First-principles data

| crystal | space group | case | theory | remark | result |
|---|---|---|---|---|---|
| trigonal Ti2HfN3 | P-3m1 | - | DFT-PBEsol | - | unit-cell parameter a 3.060 angstrom; cell length c 7.423 angstrom |
| SnC | P3m1 | B substituting for C (site 1 of 3), 1 in 12 | DFT-PBE | - | unit-cell parameter a 3.595 angstrom; cell length c 9.149 angstrom; average distance from the dopant site to its nearest neighbor 1.584 angstrom; relative change in volume per atom 0.930 % |
| trigonal ordered Mg0.5Zn0.5O | P3m1 | Fe dopant on a Zn site (Fe_Zn) (site 2 of 3), 16.7% Fe substitution | DFT-PBEsol | doubtful | unit-cell parameter a 3.209 angstrom; cell length c 15.73 angstrom; doped-site bond distance d_avg, averaged over the 4 nearest neighbours 1.909 angstrom; relative change in volume per atom -1.372 % |
| tetragonal Mn2CuAgSb2 | P-4m2 | Se dopant on a Sb site (Se_Sb), substitution level 1/8 | DFT-PBEsol | - | unit-cell parameter a 3.899 angstrom; cell length c 6.886 angstrom; doped-site bond distance d_avg, averaged over the 9 nearest neighbours 2.840 angstrom; relative change in volume per atom -0.932 % |